Computed values

gas-phase ligand exchange TiCpCl3 + Al(CH3)3 → Ti(CH3)Cl3 + Al(CH3)2Cp | ωB97X-D3(BJ) | r(Ti–C) of the reacting bond in the first reactant: 2.32 Å | MBO of the reacting Ti–C bond in reactant 1: 2.13 | Hirshfeld stockholder charge of the first reactant's titanium atom: 0.35 e | R_Al–C (reacting bond in reactant 2): 1.96 Å | Mayer bond order in reactant 2 of the Al–C bond involved in the reaction: 1.05 | q$_{Hirshfeld}$(Al) in reactant 2: 0.59 e